Calculated properties

compound  space group  system  theory  remark  result
bare RuAl (110) substrate  -  Zr atom (bonded to 3 N and 5 C) of intact adsorbed ZrCp(NMe2)3, adsorbate coverage of 1.00 per nm²  r2SCAN ΔSCF on r2SCAN+rVV10 geometries  its lab check passed, but had no case like this; its calibration, in a metal, may not carry over; less sure for a transition metal in a compound  Zr 3d5/2 binding energy (referenced to the Fermi level, calibrated to one measured line) 180.36 eV
the aqueous cleavage of the Si-O bond of Si(OSiH3)F2-OSiH3 (a cluster model of SiO2) by water (helped by acetic acid)  -  3 further explicit waters, etchant at 1 mol/L, associative path  PBE0-D3(BJ)/SMD//B3LYP-D4  this method missed its lab check  ΔG(INT3, adduct) vs. separated reactants at 25 °C 42.1 kJ mol⁻¹; free energy of the Si–O bond-breaking transition state TS4 relative to the isolated reactants at 25 °C 44.7 kJ mol⁻¹; Gibbs free energy of the product complex relative to the separated reactants at 25 °C 26.6 kJ mol⁻¹
regular In-O bond near the a-HfO2/a-InGaZn4O7 interface  -  0.7 Å into the amorphous InGaZn4O7 from interface 2, total charge 0, reaction: among the atoms of In-O + H2O, a step that breaks Zn-O, O-Hf, Hf-O, Hf-O and O-H and forms In-O, Zn-O, Hf-O and O-H  HSE06  one path at one site in one model; not checked against measurements  EIS − E(site⁰) − E(H2O, gas) -0.20 eV; EFS − E(site⁰) − E(H2O, gas) -0.08 eV
gaseous AlCl2(OMe)  -  -  PBE0-D3(BJ)  -  permanent electric dipole moment 1.70 D; HOMO energy level -8.69 eV; calculated energy difference between the LUMO and the HOMO 7.54 eV; ZPE correction to the electronic energy 119.7 kJ mol⁻¹; entropy at 298 K and standard pressure 363 J/(mol K); harmonic wavenumber of the most intense infrared absorption 1229 cm-1
the reaction cyclo[CH(SiI3)CHCHCHCH]* → cyclo[CH(SiI2)CHCHCHCH]* + I* on Si-terminated C49-TiSi2(021) (axes a < c < b)  -  -  rev-vdW-DF2  not checked against measurements  ΔE_rxn (species adsorbed separately) -1.12 eV
clean Si(001)-2×1, with its top layer of Sb  -  reaction In (adatom) + Sb (top layer) → In (top layer) + Sb (adatom) (an adatom's exchange into the top layer), 2.36 nm² cell  rev-vdW-DF2//r2SCAN+rVV10  not checked against measurements; its electronic state is in doubt  reaction energy 1.26 eV; ΔEr to the product at the lowest-energy site found 0.85 eV
amorphous InGaZnO4 with a low mass density of 5.53 g cm⁻³  -  O atom (bonded to 2 In and 1 Zn at 1.89 to 2.05 Å), defect-free, melt-quenched sample 6  r2SCAN with semicore states  such values missed their lab check; a learned potential made the glass  NQCC C_Q for ¹⁷O 4.90 MHz
D513 Ni2Al3(11-20) with one adsorbed F atom per cell  -  slab cell with in-plane area A = 135 Å^2  r2SCAN  not checked against measurements  fraction of reflected electrons with conserved in-plane wavevector 0.84; electron band-switching probability on reflection 0.21
a 5-layer stack of BN in Ab Bc Ab Ba Cb stacking  -  sites lettered from the bottom, anions in capitals  HSE06 on r2SCAN+rVV10 geometries  not checked against measurements  VBM energy at K with the top-side vacuum level set to zero -6.624 eV; layer 1 contribution to the VBM (layers counted from the bottom) 0.00 %; layer 2 contribution to the VBM (layers counted from the bottom) 0.00 %; layer 3 contribution to the VBM (layers counted from the bottom) 0.00 %; layer 4 contribution to the VBM (layers counted from the bottom) 0.00 %; layer 5 contribution to the VBM (layers counted from the bottom) 100 %
a rearranged form of bare β-Ga2O3(010), after replacing 0.7 O per nm² by S  -  1.37 nm² cell  r2SCAN+rVV10  -  avg. Bader partial charge prior to modification, surface Ga binding 1 added S 1.92 e; post-modification mean Bader charge of surface Ga bound to 1 added S 1.74 e; ⟨d(Ga–O)⟩ of the intact back bonds before modification for surface Ga bonded to 1 of the added S atoms 1.964 Å; average length of the unbroken Ga–O back bonds after surface modification, for surface Ga atoms with 1 added S attached 1.965 Å
rutile TiO2 with 2 La_Ti and 1 V_O per 8-f.u. cell  -  lowest-energy config. found, fully strained (101) epi film on SnO2, SG P1  PBEsol  not checked against measurements; the rutile cell is probably only metastable; the rutile cell is partly reconstructed; for one orientation of the dopants  lowest Γ-point optical phonon frequency (23-atom cell, no LO-TO splitting) 65 cm-1; highest optic-mode wavenumber at the Brillouin-zone centre (cell of 23 atoms, LO–TO splitting omitted) 846 cm-1
aqueous [HfF(OH)5]²⁻  -  octahedral, singlet  B3LYP-D4/C-PCM with no outer waters  -  largest harmonic wavenumber 3840 cm-1
Zn(CHN4)(H2O)5⁺ (aq)  -  octahedral, singlet, ligand bound by 1 ring N; ligand, in any protonation state: tetrazolate  B3LYP-D4/C-PCM with 12 explicit outer waters  -  Zn–N(ligand ring) bond length (mean) 2.106 Å; average zinc–water bond length 2.166 Å; number of solute–outer water hydrogen bonds with the solute as donor 10; number of hydrogen bonds donated to the solute by outer-shell water molecules 5
MoSi2  -  step along [3-31] on the (110) surface, C11b structure, unreconstructed, one layer high, from the vicinal (3 2 -3) surface with terraces 5.6 Å wide  PBEsol  such dipoles came out smaller than the few measured ones  step dipole moment per repeat unit (positive when it reduces the work function) -0.047 D
alpha-quartz SiO2  P3221  As on Si's site next to P on Si's site, charge +1, spin 1/2, about C1 symmetry, nucleus: As with 4 O at 1.72 to 2.01 Å, part of the defect and with the most spin  DD-PBE0 on HSE06 geometries  this charge is never the stable one; the isotropic part lacks core polarization  ⁷⁵As isotropic hyperfine coupling constant a_iso 4660 MHz; b(⁷⁵As) (anisotropic hf term, A∥ = a + 2b) 105 MHz
non-crystalline In–Ga–Zn oxide with [In]:[Ga]:[Zn] = 4:2:3  -  In atom (bonded to 5 O; 2.88 Å from the defect) at interstitial H (charge -1; as a hydroxyl; nearest metals In at 2.3 Å, In at 2.5 Å, Zn at 2.5 Å, In at 2.6 Å and In at 2.8 Å)  LAK on r2SCAN geometries  such values missed their lab check, which had only other elements; a learned potential made the glass; metals trap two of the electrons, and in HSE06 such forms are almost never as stable as charge +1  indium-115 quadrupolar coupling C_Q 125 MHz
non-crystalline In–Ga–Zn oxide with [In]:[Ga]:[Zn] = 1:3:2  -  O atom (bonded to 1 In, 1 Ga and 2 Zn; 3.70 Å from the defect) at interstitial H (charge -1; as a hydroxyl; nearest metals Zn at 2.5 Å, In at 2.7 Å, Ga at 2.8 Å, In at 2.8 Å and In at 3.0 Å)  LAK on r2SCAN geometries  such values missed their lab check; a learned potential made the glass; metals trap two of the electrons, and in HSE06 such forms are almost never as stable as charge +1; includes a lasting rearrangement of the glass  NQCC C_Q for ¹⁷O -3.28 MHz
the gas-phase reaction Pb(OtBu)2 → Pb(OtBu) + OtBu  -  -  CCSD(T)//PBE0-D3(BJ)  not checked against measurements  BDE_298 286.2 kJ mol⁻¹
YAG (YAG)  -  Y-site P, dopant-favourable growth limit, (Δμ_P, Δμ_Y) = (0, -4.25) eV with respect to the elements  r2SCAN with HSE06 band edges  not checked against measurements  E_f(q = +2, EF = E_VBM) -1.18 eV; E_f(q = +1, EF = E_VBM) 2.06 eV; E_f(q = 0, EF = E_VBM) 4.37 eV; defect formation energy with EF halfway between the VBM and CBM 4.37 eV
reaction Mo((CH3)3CN)2(N(CH3)2)(NH)* → Mo((CH3)3CN)2(N(CH3)2)* + NH* on Mo/N-terminated β-Mo2N(001)  -  -  rev-vdW-DF2  this method missed its lab check; the program warned about an electronic state  Ea from the adsorbed reactant 1.08 eV
the gas-phase oxidative addition Ru(C6H6) + HCl → RuH(C6H6)Cl  -  -  PBE0-D3(BJ)//ωB97X-D3(BJ) (ωB97X-V for some structures)  the same calculation in ωB97M-V missed its lab check on transition metals' reaction enthalpies  enthalpy change from reactants to products at 298 K -222.9 kJ mol⁻¹
zirconium disilicide  Cmcm, orthorhombic  native Si interstitial, non-split, open-site interstitial, lowest E_f of those found  RPBE + dilute-defect thermodynamics  not checked against measurements  effective formation energy at 300 °C in the stoichiometric crystal 2.82 eV; effective formation energy at 300 °C with 0.2 at.% excess Si 2.31 eV; effective formation energy at 300 °C with 0.2 at.% excess Zr 3.84 eV
diamond cubic silicon  -  complex formed by a Sn substitutional and F in an interstitial position, charge 0, spin 1/2, about Cs symmetry, nucleus: Si with 4 Si at 2.36 Å, 4.45 Å from the atom with the most spin, mean of 3 alike  HSE06  this charge is never the stable one; probably depends on the cell's size; the isotropic part lacks core polarization  Si-29 contact hyperfine constant -30.4 MHz; silicon-29 dipolar hyperfine coupling constant (A∥ − A_iso)/2 0.24 MHz
monoclinic hafnium oxide  P21/c, monoclinic  O-site S, charge +3, spin 1/2, on the O site with 3 Hf at a mean 2.08 Å, about C1 symmetry, nucleus: Hf with 7 O at 2.09 to 2.25 Å and 1 S at 2.61 Å, 2.61 Å from the atom with the most spin  PBEsol on HSE06 geometries  this charge is never the stable one; the isotropic part lacks core polarization  ¹⁷⁷Hf Fermi contact hyperfine interaction -7.74 MHz; axial part (A∥ − A_iso)/2 of the ¹⁷⁷Hf hyperfine tensor 0.47 MHz